First-principles data

[r2SCAN+U] KCoCl3 [P63/mmc, #194]: valence-band hole effective mass within the ab plane = 3.2 m_e, mh* along c = 2.8 m_e
[r2SCAN] Sc2MoMn [P4mm]: Sc 3d contribution to N(EF) in states per eV per Sc atom = 0.98, Mo 4d contribution to N(EF) in states per eV per Mo atom = 0.50, Mn 3d contribution to N(EF) in states per eV per Mn atom = 0.79
[HSE06] Ti3Se5 [P-1]: calculated energy band gap = 0.17 eV
[r2SCAN+U+rVV10] VBrCl [P3m1]: magnetization M = 0.00 μB per atom